compound	case	functional	remark	core-level O 1s binding-energy shift (relative to its element's mean in the defect-free film) [eV]
amorphous InGaZnO4 of low density (4.75 g/cm³)	O atom (neighbours Zn at 2.01 Å (which has 4 O), Ga at 2.02 Å (3 O), In at 2.21 Å (5 O), In at 2.21 Å (4 O); 2.51 Å from the defect) at an O vacancy (charge 0; the missing O was bonded to 2 In and 1 Ga; nearest metals Ga at 1.4 Å, In at 1.7 Å, In at 2.3 Å, Ga at 3.3 Å and Zn at 3.8 Å)	HSE06 ΔSCF on r²SCAN geometries	not checked against measurements; a learned potential made the glass	-0.04